Computed values

- orthorhombic GeOZr3 (130) [Cmcm, No. 63]: r2SCAN γ_surf 1.42 J/m²